[rev-vdW-DF2] loss of one O atom from adsorbed HCOOH to the Mo(110) surface, leaving CHOH* and O*, at a N(CH₃)₂ precoverage of 4.5 per nm², supercell area of 1.12 nm² (remark: this method missed its lab check on clean surfaces' barriers; the layer rearranges into a higher form than its reference, and a lower one may exist): reaction barrier measured from the adsorbed reactant = 0.31 eV, reverse barrier height, Eb,rev, from products at infinite separation on the surface = 1.79 eV, ΔΔE_TS (covered − clean, each vs. gas phase) = 0.67 eV
[rev-vdW-DF2] Ru(dmbd)(CO)₃* → Ru(CH₃C(CH)C(CH₂)CH₃)(CO)₃* + H* step on a ruthenium(0001) surface precovered with 3.8 NH per nm², 1.59 nm² cell, dmbd: 2,3-dimethylbutadiene (remark: this method missed its lab check on clean surfaces' barriers; a ligand is bound by another atom than usual; DFT didn't follow the whole path): reaction barrier measured from the adsorbed reactant = 0.60 eV
[r2SCAN+rVV10//rev-vdW-DF2] reaction SiH4* → SiH3* + H* on Si-terminated C54-TiSi2(111) precovered with 3.9 (Cp) per nm², supercell area of 1.82 nm² (remark: the same calculation in rev-vdW-DF2 missed its lab check on clean surfaces' barriers; the layer has a lower arrangement that the search missed; the saddle has no imaginary mode on a rigid slab; the barrier may be too low, as DFT didn't follow the whole path): reaction barrier measured from the adsorbed reactant = 0.67 eV, energy of the activated complex relative to the reactant in the gas phase = 0.41 eV
[RPBE//rev-vdW-DF2] reaction IrCp(CO)2* → Ir(cyclo[CCHCHCHCH])(CO)2* + H* on Ir(211) precovered with 5.5 H per nm², supercell area of 1.82 nm² (remark: an adsorbate's ring lies on the surface, and has nearly left its metal): reaction barrier measured from the adsorbed reactant = 0.64 eV
[RPBE//rev-vdW-DF2] reaction Hf(N(CH3)2)3(NH2)* → Hf(N(CH3)2)3(NH)* + H* on Hf/N-terminated HfN(100): reaction barrier measured from the adsorbed reactant = 1.32 eV
[RPBE//rev-vdW-DF2] reaction SiH3N(CH3)2* → SiH2N(CH3)2* + H* on Si-terminated CoSi2(111) precovered with 2.7 Me-amd per nm², 1.49 nm² cell, Me-amd: N,N'-dimethylacetamidinate (remark: an adsorbed state may be short-lived; the layer has a lower arrangement that the search missed; the reactant is unbound in this method, so this means little): reaction barrier measured from the adsorbed reactant = 1.32 eV
[r2SCAN+rVV10//rev-vdW-DF2] the reaction CH2C* → CH2* + C* on Al/Cu-terminated η2-CuAl(001) (axes b < c < a) (remark: the same calculation in rev-vdW-DF2 missed its lab check): reaction barrier measured from the adsorbed reactant = 2.01 eV
[RPBE//rev-vdW-DF2] decomposition of SiH₃CH₃* into SiH₂CH₃* and H* over the Mo/Si-terminated (110) facet of MoSi₂ in its tetragonal phase (remark: an earlier saddle may be higher): reaction barrier measured from the adsorbed reactant = 0.02 eV, energy of the activated complex relative to the reactant in the gas phase = -0.51 eV
[rev-vdW-DF2] the reaction SiH3CH3* → SiH2CH3* + H* on Si-terminated PtSi(011) (axes b < a < c) precovered with 7.6 F per nm², 1.58 nm² cell (remark: this method missed its lab check on clean surfaces' barriers; the surface itself rearranges; the layer rearranges into a lower form than its reference; it may split as it lands; the layer has a lower arrangement that the search missed; the saddle has no imaginary mode on a rigid slab; counts from the reactant's rearranged layer; the top may be too high, as its layer is in a higher form than the reactant's; may include a further rebuilding of the surface): reaction barrier measured from the adsorbed reactant = 0.73 eV
[optB88-vdW//rev-vdW-DF2] cleavage of AlHBr* into AlBr* + H* on a D0₂₃ ZrAl₃(110) slab terminated by Al (remark: the same calculation in rev-vdW-DF2 missed its lab check): reaction barrier measured from the adsorbed reactant = 0.29 eV
[r2SCAN+rVV10//rev-vdW-DF2] SiH₃Cl(ads) → SiH₂Cl(ads) + H(ads) on WSi₂(112) (tetragonal, Si termination, O precoverage 12.9 nm⁻²), supercell area of 1.24 nm² (remark: the same calculation in rev-vdW-DF2 missed its lab check on clean surfaces' barriers; the surface itself rearranges; it may split as it lands; may include a further rebuilding of the surface): reaction barrier measured from the adsorbed reactant = 1.18 eV
[rev-vdW-DF2] reaction Ni(EtCp)2* → Ni(EtCp)* + (EtCp)* on Ni/Si-terminated NiSi(111) precovered with 2.6 Si per nm², supercell area of 1.54 nm² (remark: this method missed its lab check on clean surfaces' barriers; DFT didn't follow the whole path): reaction barrier measured from the adsorbed reactant = 1.39 eV, energy of the activated complex relative to the reactant in the gas phase = -0.49 eV
[RPBE//rev-vdW-DF2] scission of surface-bound CCHC(O)O into surface-bound CHC and CO₂ on Pt(111): reaction barrier measured from the adsorbed reactant = 0.94 eV
[rev-vdW-DF2] Al(CH₃)₃* → Al(CH₃)₂* + CH₃* on Al/Ru-terminated RuAl(110) (remark: this method missed its lab check; further bonds break past the saddle): reaction barrier measured from the adsorbed reactant = 0.09 eV, energy of the activated complex relative to the reactant in the gas phase = -1.76 eV
[r2SCAN+rVV10//rev-vdW-DF2] acetylacetonate loss Rh(acac)(CO)₂* → Rh(CO)₂* + acac* over Rh(211) carrying a preadsorbed Si layer of 4.5 per nm², 1.78 nm² cell, acac: acetylacetonate (remark: the same calculation in rev-vdW-DF2 missed its lab check on clean surfaces' barriers; the saddle has no imaginary mode on a rigid slab; an earlier saddle may be higher; the slab's lower magnetic state isn't used): reaction barrier measured from the adsorbed reactant = 0.88 eV, energy of the activated complex relative to the reactant in the gas phase = -3.44 eV, ΔΔE_TS (covered − clean, each vs. gas phase) = 0.98 eV
[r2SCAN+rVV10//rev-vdW-DF2] Al(CH₂CHCH₂)(C₂H₅)(a) → Al(C₂H₅)(a) + CH₂CHCH₂(a) at the Al-terminated Ni₂Al₃(101̄1) surface (remark: the same calculation in rev-vdW-DF2 missed its lab check; the saddle has no imaginary mode on a rigid slab): reaction barrier measured from the adsorbed reactant = 0.10 eV
[RPBE//rev-vdW-DF2] loss of one H atom from adsorbed CH₃CH(CH₃)NH₂ to the surface, forming CH₃CH(CH₂)NH₂* and H*, on Al-terminated NiAl(100): reaction barrier measured from the adsorbed reactant = 1.23 eV, energy of the activated complex relative to the reactant in the gas phase = 0.41 eV
[rev-vdW-DF2] SiH₂I₂* → SiH₂I* + I* step on Si-terminated Mo₃Si(110) at a N(CH₃)₂ precoverage of 3.7 nm⁻², supercell area of 1.35 nm² (remark: this method missed its lab check on clean surfaces' barriers; the layer rearranges into a higher form than its reference, and a lower one may exist; the search may have missed a lower arrangement of the layer): reaction barrier measured from the adsorbed reactant = 0.11 eV, reverse barrier height, Eb,rev, from products at infinite separation on the surface = 0.66 eV, ΔΔE_TS (covered − clean, each vs. gas phase) = 0.53 eV
[r2SCAN+rVV10//rev-vdW-DF2] reaction AlH* → Al* + H* on Al/Cu-terminated θ-CuAl2(101) (remark: the same calculation in rev-vdW-DF2 missed its lab check): reaction barrier measured from the adsorbed reactant = 0.32 eV
[rev-vdW-DF2] dissociation of adsorbed CHCHCCHC to adsorbed CHCCHC and CH on Si-terminated HfSi(210) (lattice constants b < c < a) (remark: this method missed its lab check): reaction barrier measured from the adsorbed reactant = 1.62 eV
[rev-vdW-DF2] SiCl₄* → SiCl₃* + Cl*, Co/Si-terminated CoSi(100), 2.6 acac nm⁻² precoverage, 1.56 nm² cell, acac: acetylacetonate (remark: this method missed its lab check on clean surfaces' barriers): reaction barrier measured from the adsorbed reactant = 1.51 eV, energy of the activated complex relative to the reactant in the gas phase = 1.08 eV
[r2SCAN+rVV10//rev-vdW-DF2] the reaction CH2CHCH* → CH2CH* + CH* on N/Ti-terminated TiN(100) (remark: the same calculation in rev-vdW-DF2 missed its lab check): reaction barrier measured from the adsorbed reactant = 1.91 eV
[r2SCAN+rVV10//rev-vdW-DF2] SiI₂N(CH₃)₂* → N(CH₃)₂* + SiI₂* on Si/Ti-terminated Ti₅Si₃(0001) (remark: the same calculation in rev-vdW-DF2 missed its lab check; run without spin, with rev-vdW-DF2's change with spin added; the program warned about an electronic state): reaction barrier measured from the adsorbed reactant = 1.43 eV
[optB88-vdW//rev-vdW-DF2] reaction CO* → C* + O* on Al-terminated γ-TiAl(110) precovered with 17.5 Al per nm², supercell area of 1.37 nm² (remark: the same calculation in rev-vdW-DF2 missed its lab check on clean surfaces' barriers): reaction barrier measured from the adsorbed reactant = 0.06 eV, reverse barrier height, Eb,rev, from products at infinite separation on the surface = 1.92 eV, energy of the activated complex relative to the reactant in the gas phase = -0.76 eV, ΔΔE_TS (covered − clean, each vs. gas phase) = 0.53 eV